First-principles data

clean (101) face of TiO2 in the anatase structure, surface Ti atom (bonded to 5 O, and to S of the adsorbate; 0.8 Å below the adsorbate-free surface's top heavy atom) beside intact adsorbed BuSH, coverage 0.86 per nm² by PBEsol ΔSCF on r2SCAN+rVV10 geometries (remark: its lab check passed, but had no case like this; less sure for a transition metal in a compound) → Ti 2p3/2 binding energy shift relative to the substrate peak -0.14 eV
bare C54-TiSi2(001), Ti atom (bonded to 4 Br, and to 2 Si and 2 Ti of the surface) of intact adsorbed TiBr4, coverage 0.64 per nm² by PBEsol ΔSCF on r2SCAN+rVV10 geometries (remark: not checked against measurements; the thin slab distorts; the surface is metastable, as it has a lower form; partly dissociated, with a bond stretched by over 18%; less sure for a transition metal in a compound) → work-function-corrected Ti 2p3/2 binding energy shift vs. Ti with 4 bonded Br neighbours in TiBr4 vapour (Φ of the adsorbate-free surface added) -5.60 eV